DFT results

Crystal & Symmetry & System & expt. & Theory & Remark & Result \\
\hline
CoPd & Cmmm & - & CoPd (phase not stated): ordered moment = 1.97 μB (for Co, neutron diffraction) & DFT-PBE & - & density of states within about 0.2 eV of the Fermi level 0.963 states/eV per atom; spin polarisation near the Fermi level -74.61 %; largest spin moment on one atom 1.978 μB \\
vacancy-ordered double perovskite Rb2SnBr6 & - & (001) biaxial strain, ε = -1.5% & - & DFT (r2SCAN) & - & theoretical band gap 1.57 eV \\
ZnGeN2 & R3m & - & ZnGeN2 (Pna21): band gap = 3.2 eV & PBEsol0 & - & theoretical band gap 1.28 eV \\
Mg4SnGeSi2O12 & P1 & - & - & hybrid DFT (HSE06) & - & theoretical smallest direct gap 4.737 eV \\
CsInCl4 & P42/nmc & -1.5% biaxial strain in the (001) plane & - & PET-OMat-S (machine-learned potential) & - & energy relative to the unstrained cell 0.758 meV/atom; mean in-plane stress, positive in tension -0.207 GPa \\
ordered Si1.5Ge0.5C & Pmm2 & - & - & PET-OMat-S (machine-learned potential) & - & volume 13.4 Å³/atom \\
Sc5GaN6 & P-6m2 & - & - & DFT (r2SCAN) & without LO-TO splitting & highest zone-center phonon 705 cm-1 \\
In3GaTeSe3 & P3m1 & (0001)-plane biaxial strain: +2.4%, cell clamped out of plane & - & r2SCAN+D4 & - & theoretical smallest direct gap 0.238 eV \\